Simulation summary

dmbd adsorbed on Al/Ru-terminated RuAl(110), dmbd: 2,3-dimethylbutadiene | rev-vdW-DF2 (remark: this method missed its lab check on binding energies) | ΔG of adsorption at 200 °C and a pressure of 10 Pa, harmonic adsorbate model -0.87 eV | ΔG of adsorption at 300 °C and a pressure of 10 Pa, harmonic adsorbate model -0.58 eV | ΔG of adsorption at 400 °C and a pressure of 10 Pa, harmonic adsorbate model -0.30 eV
Al(CH3CH(CH2)CH3)Br2 adsorbed on Al-terminated D023-ZrAl3(110) | r2SCAN+rVV10//rev-vdW-DF2 (remark: the same calculation in rev-vdW-DF2 missed its lab check on binding energies) | ΔG of adsorption at 200 °C and a pressure of 10 Pa, harmonic adsorbate model -0.86 eV | ΔG of adsorption at 300 °C and a pressure of 10 Pa, harmonic adsorbate model -0.58 eV | ΔG of adsorption at 400 °C and a pressure of 10 Pa, harmonic adsorbate model -0.30 eV
Cu(hfac)2 adsorbed on Al/Cu-terminated η2-CuAl(001) (axes b < c < a), hfac: hexafluoroacetylacetonate | rev-vdW-DF2 (remark: this method missed its lab check on binding energies) | ΔG of adsorption at 200 °C and a pressure of 10 Pa, harmonic adsorbate model -3.73 eV | ΔG of adsorption at 300 °C and a pressure of 10 Pa, harmonic adsorbate model -3.41 eV | ΔG of adsorption at 400 °C and a pressure of 10 Pa, harmonic adsorbate model -3.10 eV
CH2CNH adsorbate on NiAl(100), Al-terminated | r2SCAN+rVV10//rev-vdW-DF2 (remark: the same calculation in rev-vdW-DF2 missed its lab check on binding energies) | ΔG of adsorption at 200 °C and a pressure of 10 Pa, harmonic adsorbate model -2.24 eV | ΔG of adsorption at 300 °C and a pressure of 10 Pa, harmonic adsorbate model -1.95 eV | ΔG of adsorption at 400 °C and a pressure of 10 Pa, harmonic adsorbate model -1.67 eV